| compound | symmetry | case | theory | remark | result |
|---|---|---|---|---|---|
| (11-20)-oriented AlCuTe2 surface | R-3m | slab thickness = 6.0 Å | PBEsol | - | work function Φ 4.5 eV |
| Zr2GeSi3 | C2/m | - | PBE | - | smallest interatomic separation 2.427 Å |
| HfTiGe2Si2 | C2 | - | PBEsol | - | enthalpy of formation -0.5 eV per atom |
| ZrHf2Si3N8 | P1 | - | PBE | doubtful | electron band mass 1.04 m_e |